Within rev-vdW-DF2//r²SCAN+rVV10, the reaction HfCp(NMe2)3 → C11H22HfN3* + H* (by C-H scission; HfCp(NMe2)3 = (cyclopentadienyl)tris(dimethylamido)hafnium) at a full inhibitor layer of butanethiol (bound by BuSH → C4H9S* + ½ H2; 5.7 per nm²), less one molecule per cell, on bare Ru(0001) (1.57 nm² cell) (remark: not checked against measurements; a higher saddle may lie on the way; an unconfirmed saddle) is found to have a transition-state level, with the zero of energy at the separated reactants of 2.05 eV, an activation energy from the adsorbed state of 2.65 eV and a ΔETS, inhibited minus uninhibited surface, each at its best site of 4.38 eV.
ZnO (P63mc) with Al on 6.25% of the Zn sites (2.6×10²¹ cm⁻³) (periodic array of neutral dopants, at the undoped r2SCAN lattice, no spin-orbit coupling) was studied in TASK on r²SCAN geometries (remark: the same calculation in HSE06 missed its lab check), where its free-carrier optical mass for light polarised along c (rigid-band host, equal electron concentration) equals 0.545 mₑ and its optical effective mass normal to c of the undoped host at the same electron density in the rigid-band approximation equals 0.567 mₑ.
Within r2SCAN, a freestanding 0.5-nm-thick (100)-oriented thin film of Al2Cu in I4/mcm (5-layer slab, Al-terminated on both sides, outermost Al–Al interlayer spacing 1.09 Å before relaxation) is found to have a separation of atomic planes 1 and 2 from the top after relaxation of 1.034 Å, a separation of atomic planes 2 and 3 from the top after relaxation of 1.030 Å and a separation of atomic planes 3 and 4 from the top after relaxation of 1.030 Å.
A C atom (in CH3Zn; bonded to 3 H and Zn) of reacted ZnMe2 (split into CH3Zn (on O) and CH3 (on In)) on clean amorphous InGaZnO4 (surface concentration Γ = 0.86 nm⁻²) was studied in r²SCAN+rVV10 (remark: one small patch, and a learned potential made the glass; other products may be lower), where its r(C-H) equals 1.09 Å, its r(C-Zn) equals 1.93 Å and its vertical distance above the highest heavy atom of the adsorbate-free surface equals 0.5 Å.
The reaction Si-H* + RuO4 → Si-(RuO4·H)* on H-terminated Si(100)-(2×1), one H per surface dimer atom (surface cell area 1.18 nm²) was studied in optB88-vdW//r²SCAN+rVV10 (remark: r2SCAN+rVV10 missed its lab check on barriers; a lower path may exist; a lower, reacted state exists; an electron probably moves on adsorption), where its activation energy from the adsorbed state equals 0.08 eV.
wurtzite AlN with La on 4.17% of the cation sites (stress-free, one quasi-random Al46La2N48 cell) was studied in PBEsol (remark: not checked against measurements), where its a-axis lattice constant equals 3.147 Å and its lattice parameter c equals 5.037 Å.
Within transition-state theory on rev-vdW-DF2//r²SCAN+rVV10, the reaction [C4H9S]* + AlMe3 → Me* + [C4H9S]AlMe2 (AlMe3 = trimethylaluminium) at a full inhibitor layer of butanethiol (bound by BuSH → C4H9S* + ½ H2; 6.1 per nm²), less one molecule per cell, on clean Cu(111) (in-plane cell area 1.48 nm², pressure of the gas 10 Pa) (remark: not checked against measurements; with estimated vibrations) is found to have a log10(r_net / s⁻¹) per site at 150 °C, competing reactions neglected of -11.2, a log10(r_net / s⁻¹) per site at 250 °C, competing reactions neglected of -9.1 and a log10(r_net / s⁻¹) per site at 350 °C, competing reactions neglected of -7.6.
gas-phase O atom loss from RuO⁺ to form Ru⁺ was studied in ωB97M-V//ωB97X-D3(BJ) (remark: not checked against measurements; unsure, as CCSD(T) disagrees; includes a large, rough spin-orbit shift; a ground state's spin is unsure; an atom's spin-orbit lowering may be too small), where its ΔE_diss(0 K) equals 3.20 eV.